crystal	method	energy at the step's foot relative to the terrace [eV]
single silver adatom at the B-type step edge, with its triangular microfacet, on rhodium (111)	RPBE	-0.371
a single Nb adatom at a close-packed step of Ta(110)	GGA-PBEsol	-1.373
single gold adatom at the B-type step edge, with its triangular microfacet, on platinum (111)	GGA-PBEsol	-0.717